Calculated properties

* tetragonal Ag<sub>2</sub>CdGeS<sub>4</sub> in I-42m, tetragonal: PET-MAD-S 1.6 (machine-learned potential) mean atomic volume 23.0 Å³/atom
* wurtz-kesterite Ag<sub>2</sub>ZnSiS<sub>4</sub>: r2SCAN meta-GGA harmonic mean of the directional hole effective masses 0.906 m_0
* cubic ZrRuCo<sub>4</sub> in F-43m, cubic: PBEsol+DMFT long-time d-shell moment in the paramagnet (maximum over sites) 0.554 μ_B, largest instantaneous d-shell magnetic moment 1.561 μ_B, ratio of the quasiparticle effective mass to the band mass 1.743
* orthorhombic RuIrNi<sub>4</sub>Si<sub>6</sub> in Pmm2, orthorhombic: r2SCAN meta-GGA density 8.020 g/cc, mean nearest-neighbour distance 2.343 Å, unit-cell edge length a 2.930 Å, b-axis lattice constant 3.378 Å, c-axis length 14.57 Å, Ir-site bond length averaged over the 12 nearest neighbours 2.661 Å